First-principles data

Q: What does r2SCAN give for RuAl (CsCl prototype), Σ5 (310)[001] symmetric tilt GB, Ti on Al site (solute at its minimum-energy site, area per solute 0.84 nm²)?
A: The nearest Ru neighbor distance of the Ti solute is 2.56 Å, the nearest Al neighbor distance of the Ti solute is 2.82 Å, the net atomic charge of the Ti solute (Bader) is 1.49 e and the Ti solute Voronoi volume is 13.6 Å^3.

Q: What does r2SCAN give for the Ti-doped (10-13)[1-210] symmetric tilt GB in hcp Ru (solute at its minimum-energy site, area per solute 0.67 nm²)?
A: The nearest Ru neighbor distance of the Ti solute is 2.71 Å, the net atomic charge of the Ti solute (Bader) is 1.47 e and the Ti solute Voronoi volume is 15.0 Å^3.

Task: estimate the r2SCAN result for Ti at the coincidence interface of Ru(0001) with bcc Ta(110) (most stable site, one solute atom per 0.76 nm², matched at 6:5 surface cells, rotated by 19.5°, Ta strained by 0.2% and -1.8%) (remark: an idealized interface, with no sites tried inside the Ta).
Answer: nearest Ru neighbor distance of the Ti solute 2.60 Å, net atomic charge of the Ti solute (Bader) 1.45 e, atomic magnetic moment of the Ti solute, Hirshfeld partitioning 0.00 μ_B and Ti solute Voronoi volume 13.8 Å^3